Computed values

Nb6Si7As5 (P4mm, #99) by r²SCAN -> net spin moment 0.00 μ_B/atom
Ba4NiFeMo2O12 (P4/mmm, #123) by r²SCAN -> net spin moment 0.10 μ_B/atom